Calculated properties

the gas-phase protolysis BBr2I + HI → BBrI2 + HBr | r²SCAN-D4//ωB97X-D3(BJ) | ΔH_rxn at 298 K 15.2 kJ mol⁻¹
gas-phase formation of MoO(OH)2Cl2 and HCl from MoO(OH)Cl3 and H2O by protonolysis | PBE0-D3(BJ)//ωB97X-D3(BJ) (remark: the same calculation in ωB97M-V missed its lab check on transition metals' reaction enthalpies) | ΔH_rxn at 298 K -0.9 kJ mol⁻¹
vapor-phase ligand metathesis of WBr5 with SiCl4 giving WBr4Cl and SiBrCl3 | PBE0-D3(BJ)//ωB97X-D3(BJ) (remark: not checked against measurements; strong spin-orbit coupling is left out) | ΔH_rxn at 298 K 7.1 kJ mol⁻¹
RhH(PF3)3 + CH4 → RhH2(CH3)(PF3)3 (gas phase, oxidative addition) | PW6B95-D3(BJ)//ωB97X-D3(BJ) (remark: the same calculation in ωB97M-V missed its lab check on transition metals' reaction enthalpies) | ΔH_rxn at 298 K 61.3 kJ mol⁻¹
the gas-phase addition MoO2Br2 + H2S → MoO(OH)(SH)Br2 | r²SCAN-D4//ωB97X-D3(BJ) (remark: not checked against measurements) | ΔH_rxn at 298 K 15.3 kJ mol⁻¹
the gas-phase insertion SiH(CH3)3 + SiCl2 → CH3Si(CH3)2SiHCl2 | PBE0-D3(BJ)//ωB97X-D3(BJ) | ΔH_rxn at 298 K -160.3 kJ mol⁻¹
gas-phase silylation Rh(EtCp)(cod) + SiH4 → Rh(SiH3)(cod) + EtCpH, EtCpH: 1-ethylcyclopentadiene, cod: 1,5-cyclooctadiene | r²SCAN-D4//ωB97X-D3(BJ) (remark: not checked against measurements) | ΔH_rxn at 298 K 171.8 kJ mol⁻¹
gas-phase formation of Ru(HCOO)Cl(CO)3 and HCl from RuCl2(CO)3 and HCOOH by protonolysis | ωB97M-V//ωB97X-D3(BJ) (remark: this method missed its lab check on transition metals' reaction enthalpies) | ΔH_rxn at 298 K -47.8 kJ mol⁻¹ | Gibbs free energy of reaction at 100 °C and 1 bar -31.6 kJ mol⁻¹ | Gibbs free energy of reaction at 200 °C and 1 bar -27.7 kJ mol⁻¹ | Gibbs free energy of reaction at 300 °C and 1 bar -24.0 kJ mol⁻¹ | Gibbs free energy of reaction at 400 °C and 1 bar -20.4 kJ mol⁻¹
gas-phase silylation Rh(acac)(cod) + SiHCl3 → Rh(SiCl3)(cod) + Hacac, Hacac: acetylacetone (enol), acac: acetylacetonate, cod: 1,5-cyclooctadiene | PBE0-D3(BJ)//ωB97X-D3(BJ) (remark: not checked against measurements; an atom bridges the metal and another atom in the product) | ΔH_rxn at 298 K 68.2 kJ mol⁻¹
protolytic ligand exchange Al(CH3CH(CH3)O)(CH3)2 + CH3CH2OH → Al(CH3CH2O)(CH3)2 + CH3CH(CH3)OH in the gas phase | PW6B95-D3(BJ)//ωB97X-D3(BJ) | ΔH_rxn at 298 K 0.4 kJ mol⁻¹
the gas-phase protolysis Ta(OH)F4 + H2O → Ta(OH)2F3 + HF | CCSD(T)//ωB97X-D3(BJ) (remark: the same calculation in ωB97M-V missed its lab check on transition metals' reaction enthalpies) | ΔH_rxn at 298 K 27.8 kJ mol⁻¹
the gas-phase ligand exchange SiH2ICH2CH3 + Zn(C2H5)2 → SiH2(CH2CH3)2 + Zn(C2H5)I | PW6B95-D3(BJ)//ωB97X-D3(BJ) (remark: not checked against measurements) | ΔH_rxn at 298 K -99.1 kJ mol⁻¹